## Mg/Ge co-doped rocksalt AlN with 16.7% Mg and 16.7% Ge on the cation sites, stress-free, one quasi-random Al32Mg8Ge8N48 cell
HSE06 on r²SCAN+rVV10 geometries results
remark: not checked against measurements
highest filled level relative to the wurtzite phase's (aligned at the anions): -0.16 eV
lowest empty level relative to the wurtzite phase's (aligned at the anions): 0.09 eV

## hydroxyl-covered monoclinic ZrO₂(-111) with a bridging OH density of 4.5 × 10¹⁴ cm⁻², S atom (bonded to H and C, and to Zr of the surface; donating an H bond to O) of intact adsorbed HexSH, coverage 0.75 per nm²
r²SCAN+rVV10 results
remark: at best metastable, as a reacted form is lower
bond length S-H: 1.35 Å
bond length S-C: 1.83 Å
bond length S-Zr (to the surface): 2.91 Å
hydrogen-bond length from H to its acceptor (donated to O): 2.26 Å
height above the adsorbate-free surface's top heavy atom: 1.3 Å

## hexafluorobutadiene adsorbed on Ge(100)-(2×1), with one Cl on each dimer atom, coverage 0.78 per nm², intact
ωB97M-V//r²SCAN+rVV10 results
remark: not checked against measurements
adsorption energy (negative if bound): -0.32 eV

## HfF₄(100) surface, reaction Hf(SCH3)3* + F* + CH3SH(g) → Hf(SCH3)4* + HF(g) at a top Hf atom (originally bonded to 6 F), 1.52 nm² cell
HSE06-D3(BJ)//r²SCAN+rVV10 results
remark: not checked against measurements; a state may be metastable
reaction energy of the ligand's uptake: 0.95 eV